r2SCAN gives Rb3LiGe9 in P4 a calculated band gap of 1.3 eV.
HSEsol predicts that Be3Ga8GeSi2B2As16 in P-4 has a calculated band gap of 1.4 eV.